DFT results

BaPdAs (barium palladium arsenide), (11-20) slab, about 9 Å thick; r2SCAN; computed VBM–CBM gap 0.00 eV
Ru2Co3NiAl6 intermetallic [Pmmm], neutral C interstitial defect, 24-atom cell; r2SCAN; maximum change in position of a host atom 0.389 angstrom
NbW4S10 (niobium tungsten sulfide) [Cm], 2D form, 1 layer; HSE06+D3(BJ); work function φ 6.01 eV
P1 Sb2 Y3 [I4/mmm], (100) surface plane, 8.4 Å film; HLE17; computed VBM–CBM gap 0.00 eV
ordered InP0.5As0.25Sb0.25 [Amm2]; SevenNet-l3i5 (machine-learned potential); formation enthalpy -0.19 eV/atom
ordered Hf0.5Ti0.5NiSi [Pmn21], (100) surface plane, 3.7 Å film; r2SCAN; average nearest-neighbor distance ⟨d_NN⟩ 2.368 angstrom; extent of the slab's atomic coordinates along the surface normal 2.256 angstrom; smallest interatomic separation 2.324 angstrom
Zr4PtSi (zirconium platinum silicide) [P4/mcc]; PET-MAD-S 1.6 (machine-learned potential) (remark: without LO-TO splitting); highest optical phonon frequency at Γ 304 cm⁻¹
Y6RhZn5 intermetallic [C2/m], Zn-site Ga (next to 8 Y and 6 Zn), 1 in 15; PBEsol; substitutional energy -0.61 eV
D03 Fe3Ga, Fe-site Sc (next to 8 Fe), 1 in 24; MS1 (remark: doubtful: it includes the strain energy of another functional's geometry); substitutional energy -0.06 eV
ZrCo2Ni4 [I4/mmm], (101) surface, 3.7 Å film; HSE06 (remark: doubtful); work function φ 4.43 eV
Fe1 O4 S1 [Pmn21], (100) surface plane, 5.9 Å film; HISS (remark: not the ground state); magnetization M 0.67 μB per atom
ordered Hf0.5Ti1.5CN [R-3m]; GAM; density of states N(E) averaged over approximately E_F ± 0.4 eV 0.342 states/eV per atom